DFT results

According to PBE0-D3(BJ), the gas-phase reaction HfBr(NMe2)3 → HfBr(NMe2)2 + NMe2 has a Hf-N bond length to the leaving ligand in the reactant of 2.007 Å, a total Mayer-Wiberg bond order to the leaving ligand of 1.03, a relaxed stretching force constant of the bond being broken of 330 N/m, a Q_Bader(L), L = leaving ligand, reactant geometry of -0.56 e and an electronic bond dissociation energy without fragment relaxation of 421 kJ mol⁻¹.
According to PBE0-D3(BJ), the gas-phase reaction HfCp(NMe2)3 → HfCp(NMe2)2 + NMe2 has a Hf-N bond length to the leaving ligand in the reactant of 2.047 Å, a total Mayer-Wiberg bond order to the leaving ligand of 0.93, a relaxed stretching force constant of the bond being broken of 283 N/m, a Q_Bader(L), L = leaving ligand, reactant geometry of -0.61 e and an electronic bond dissociation energy without fragment relaxation of 391 kJ mol⁻¹.